Computed values

* Sr6TiO8 (Fm-3m): PBEsol static dielectric constant 21.4
* LuRh<sub>2</sub>PtB (P4/mmm): OFR2 formation enthalpy -0.85 eV per atom